{"formula": "polar o-phase (Pca21) Hf0.5Zr0.5O2 (001) film with 6 layers of metal ions and vacuum on both sides", "case": "[001] polar axis, layer-by-layer Hf/Zr ordering, HF adsorption on both faces (1 per face per 26 Å²), faces assigned by as-cut polarity", "xc": "LDA on r2SCAN+rVV10 geometries", "remark": "not checked against measurements; the film left that phase as it relaxed, and what it became depends on the search; sensitive to the arrangement of H", "vacuum level (VL) offset of the +P face with respect to the −P face [eV]": -0.33}